Simulation summary

[G0W0 from r2SCAN] Be2Sn2As3P in C2: theoretical E_g (G0W0) = 1.53 eV
[r²SCAN] ordered Hf0.375Zr0.625N in R-3m, #166: atomic volume = 12 Å³ per atom
[r²SCAN] CuPd3Sc4 (110) in P4/mmm, #123: electron work function = 3.6 eV
[r²SCAN] GdHOS in P2_1/m, #11: density = 5.32 g/cm³, ΔE vs. competing phases = -14 meV atom⁻¹, crystal binding energy relative to isolated atoms = 5.26 eV/atom
[r²SCAN] calcium gallate (100) in P2_1/c, #14: valence band maximum below the vacuum level = 6.0 eV
[r²SCAN] Tm2Cu2Hg in P4/mbm, (210) surface: γ_surf = 1.3 J m⁻²
[r2SCAN+U] AlCa24Co5O36 in P-3, #147: formation enthalpy = -2.7 eV/atom
[r²SCAN] O9Sc2V4 in P-3c1, #165: formation enthalpy = -3.0 eV/atom
[r²SCAN] monoclinic Nb6C5 in C2/m, (131) surface: DFT-r2SCAN adsorption energy of atomic fluorine = -1.384 eV
[r²SCAN] MgMn6Sn6 in P6/mmm, (0001) surface: r2SCAN molecular adsorption energy of H2O = -1.12 eV
[HSE06] CaNiSi2O6 in C2/c: maximum atomic magnetic moment μ_max = 1.74 μ_B, magnetization = 0.00 T, min(E_non-FM) − E_FM = -1 meV per magnetic atom
[r²SCAN] MgNiTi (001) in P4/nmm, #129: r2SCAN molecular adsorption energy of NH3 = -0.71 eV
[r²SCAN] BaIn3Pd2 in P6/mmm, #191: shear modulus = 26 GPa, Young's modulus = 70 GPa
[r2SCAN+U] MoNa3O4 in P-1, #2 (remark: the magnetic order is undecided): magnetization M = 0.1 μB/atom
[HSE06] CuNa2P in Cmcm, #63: theoretical energy band gap = 1.3 eV
[r²SCAN] Mn6AlGe in P4/mmm, (113) surface: electron work function = 4.3 eV